Computed values

Formula, Case, Functional, Remark, E_f (q = -1) [eV]
interstitial fluorine in amorphous InGaZnO4 quenched at 3 K/ps, "fluoride site at q = -1, F–Zn bond lengths 1.97 and 2.06 Å, Fermi level at the CBM, referenced to ½F2", r²SCAN, a learned potential made the glass; not checked against measurements; one site in one model, -3.20